First-principles data

At the HISS level, GdCoPb₅ [P4/mmm, no. 123] shows a calculated band gap of 0.00 eV.